{"formula": "CoCu3Al6 (11-20)", "sg": "P3m1", "case": "8.1 Å thick film", "xc": "r²SCAN+rVV10", "E_surf [J m⁻²]": 1.7}
{"formula": "MnPtCu2", "sg": "I4/mmm", "case": "gallium substitutional on copper, 6.25% Ga substitution", "xc": "DFT (PBEsol)", "electronic density of states near the Fermi level (within about 0.4 eV) [states/eV per atom]": 0.410, "spin polarization around the Fermi energy [%]": -17.03, "total spin magnetic moment of the cell [μ_B]": 32.4, "largest atomic spin magnetic moment [μ_B]": 3.670}
{"formula": "Pd3AuSb8", "sg": "R-3", "case": "bismuth substitutional on antimony (next to 1 Au, 2 Pd and 1 Sb), 1/16 substitution", "xc": "DFT (PBEsol)", "substitution energy E_sub [eV]": 0.3}
{"formula": "TiAu8", "sg": "I4/mmm", "case": "neutral gold monovacancy (next to 10 Au and 2 Ti), Au-rich case, periodic cell with 27 atoms", "xc": "HSE06 hybrid DFT", "remark": "doubtful: it includes the strain energy of another functional's geometry", "ΔEf [eV]": 0.8}
{"formula": "PtNiF2 (11-20)", "sg": "R-3m", "case": "7.0 Å thick film", "xc": "PBEsol+SOC", "remark": "doubtful: it includes the strain energy of another functional's geometry", "E_surf [J m⁻²]": 0.9}
{"formula": "BiSb3V4O16", "sg": "P2", "xc": "r2SCAN meta-GGA", "average volume per atom [Å³/atom]": 13}
{"formula": "As2S5", "sg": "Fdd2", "case": "Cl substituting for S (next to 2 As), 1 in 30", "xc": "r2SCAN meta-GGA", "total spin magnetic moment of the cell [μ_B]": 1, "largest atomic spin magnetic moment [μ_B]": 0.376}
{"formula": "CuSn2 (110)", "sg": "Fm-3m", "case": "11.3 Å thick film", "xc": "r2SCAN meta-GGA", "E_surf [J m⁻²]": 0.5}